Computed values

rhombohedral ordered IrSbSe0.25S0.75 (space group R3, No. 146) was studied in HSE06 hybrid DFT, where its mixing enthalpy with respect to P213 IrSbSe and P213 IrSbS equals 9.084 meV per atom.